Computed values

With WC, we obtain for VNi<sub>3</sub> (space group No. 139) (in the unit cell of TaNi<sub>3</sub>) a ⟨v<sub>F</sub>⟩ of 2.450 10⁵ m/s and a largest on-site spin moment of 0.000 μ_B. With DFT (PBEsol), we obtain for B<sub>2</sub>Al<sub>2</sub>NAsP<sub>2</sub> (space group No. 5) a bulk modulus K of 138 GPa.